First-principles data

Within r2SCAN, neutral V_{Ta} (site 2 of 2) in HfTa₄Nb₂C₇ [No. 12] (28-atom simulation cell, with respect to the elemental phases) is found to have a ΔE_f of 4.45 eV.
Within LDA, neutral V_{N} in Zr₃N₂ [No. 71] (35-atom cell, Zr-rich growth conditions) (remark: doubtful: it includes the strain energy of another functional's geometry) is found to have a ΔE_f of 0.29 eV.